Simulation summary

At the r2SCAN+D4 level, ordered GeTe0.25Se0.75 [P3m1, no. 156] shows a magnetic moment of 0.00 μB/atom. At the r2SCAN level, MnCo4P [Cmcm, no. 63] shows a magnetic moment of 1.58 μB/atom. According to r2SCAN, MnMoN2 [Pca2_1, no. 29] has a magnetic moment of 0.00 μB/atom. According to r2SCAN+rVV10, orthorhombic-II ZrO2 has a magnetic moment of 0.00 μB/atom.